Simulation summary

Within PET-MAD-S 1.6 (machine-learned potential), monoclinic AlB₃PNAs₂ in No. 8 (remark: doubtful: the cell and its end members may not have kept one structure) is found to have a mixing enthalpy with respect to Cmm2 AlB₃P₂As₂ and Cmm2 AlB₃N₂As₂ of 69.40 meV/atom.